Simulation summary

transition-state theory on optB88-vdW//r2SCAN+rVV10 gives the reaction WF6 → WF5* + F* at a full inhibitor layer of butanethiol (bound by BuSH → C4H9S* + ½ H2; 5.6 per nm²) on clean TiN(100) (1.78 nm² cell, gas at 10 Pa) (remark: not checked against measurements; an unconfirmed saddle; other bonds change too; the inhibitors move aside, over an unknown barrier; the reference layer relaxed to a lower form; with estimated vibrations) a log10 of the reverse rate constant in s⁻¹ at 400 °C of 0.8.
transition-state theory on r2SCAN+rVV10 predicts that the reaction C4H9S* + H2 → BuSH + H* at a full inhibitor layer of butanethiol (bound by BuSH → C4H9S* + ½ H2; 5.7 per nm²) on pristine Ru(0001) (1.57 nm² cell, gas at 10 Pa) (remark: this method missed its lab check on layers' densities and losses; a higher saddle may lie on the way; a lower path may exist; the saddle may be that of another motion) has a log10 of the reverse rate constant in s⁻¹ at 250 °C of 11.6 and a log10 of the reaction probability per impingement at T = 250 °C of -11.4.
transition-state theory on r2SCAN+rVV10 predicts that the reaction Hf(MeCp)2Me(OMe) → C14H19HfO* + H* (by C-H scission; Hf(MeCp)2Me(OMe) = methoxo(methyl)bis(methylcyclopentadienyl)hafnium) at a full inhibitor layer of ethanol (bound by EtOH → C2H5O* + ½ H2; 6.7 per nm²) on pristine W(110) (1.48 nm² cell, gas at 10 Pa) (remark: not checked against measurements; a product has no bond to the surface, and might desorb; an unconfirmed saddle; its electronic state is in doubt; the inhibitors move aside, over an unknown barrier; with estimated vibrations) has a log10 of the reverse rate constant in s⁻¹ at 250 °C of -0.4.
transition-state theory on HSE06-D3(BJ)//r2SCAN+rVV10 gives the reaction N-H* + Hf(NMe2)4 → N-Hf(NMe2)3* + HNMe2 (Hf(NMe2)4 = tetrakis(dimethylamido)hafnium) on NH₂/NH-terminated amorphous Si₃N₄ (4.3 NH₂/nm², 4.3 NH/nm²) (1.16 nm² cell, gas at 10 Pa) (remark: r2SCAN+rVV10 missed its lab check on sticking probabilities; crowded by its periodic images; includes a surface proton's move; its edge-sharing tetrahedra may be unusually reactive; one patch of a glass that a learned potential made; the slab has a lower form) a log10 of the reverse rate constant in s⁻¹ at 250 °C of 12.7.
transition-state theory on r2SCAN+rVV10 predicts that the reaction Hf(NMe2)4 → HfC8H24N4(H)* (in which the surface's O-H bond parts, with what it took from the surface in brackets; Hf(NMe2)4 = tetrakis(dimethylamido)hafnium) at a full inhibitor layer of hexafluoroacetylacetone (enol) (bound by Hhfac + OH* → C5HO2F6* + H2O; 2.5 per nm²) on amorphous HfO₂ with 6.7×10¹⁴ OH/cm² (1.19 nm² cell, gas at 10 Pa) (remark: not checked against measurements; an unconfirmed saddle; one patch of a glass that a learned potential made; other bonds change too; with estimated vibrations) has a log10 of the reverse rate constant in s⁻¹ at 250 °C of 12.1.
transition-state theory on r2SCAN+rVV10 gives the reaction Hf(NMe2)4 → C8H23HfN4* + H* (by C-H scission; Hf(NMe2)4 = tetrakis(dimethylamido)hafnium) at a full inhibitor layer of acetylacetone (enol) (bound by Hacac → C5H7O2* + ½ H2; 3.3 per nm²) on pristine Mo(110) (1.54 nm² cell, gas at 10 Pa) (remark: not checked against measurements; a product has no bond to the surface, and might desorb; with estimated vibrations) a log10 of the reverse rate constant in s⁻¹ at 250 °C of 1.0.
transition-state theory on rev-vdW-DF2//r2SCAN+rVV10 gives the reaction O-H* + SiH2(NEt2)2 → O-SiH2(NEt2)* + HNEt2 (SiH2(NEt2)2 = bis(diethylamino)silane) at a full inhibitor layer of (dimethylamino)trimethylsilane (bound by SiMe3(NMe2) + H* → SiC3H9* + C2H7N; 0.7 per nm²) on methylated a-SiO₂ slab modeling SiOCH, bearing 2.8 Si-CH₃ groups and 1.4 OH groups per nm² (1.45 nm² cell, gas at 10 Pa) (remark: not checked against measurements; a higher saddle may lie on the way; an unconfirmed saddle; one patch of a glass that a learned potential made; the by-product is still bonded; the slab may have a lower form; with estimated vibrations) a log10 of the reverse rate constant in s⁻¹ at 250 °C of 4.8.
transition-state theory on rev-vdW-DF2//r2SCAN+rVV10 predicts that the reaction HfCp(NMe2)3 → C11H22HfN3* + H* (by C-H scission; HfCp(NMe2)3 = (cyclopentadienyl)tris(dimethylamido)hafnium) at a full inhibitor layer of methanethiol (bound by MeSH → CH3S* + ½ H2; 6.1 per nm²), less one molecule per cell, on pristine Cu(111) (1.48 nm² cell, gas at 10 Pa) (remark: not checked against measurements; a product has no bond to the surface, and might desorb; an unconfirmed saddle; the inhibitors move aside, over an unknown barrier; with estimated vibrations) has a log10 of the reverse rate constant in s⁻¹ at 250 °C of 11.7.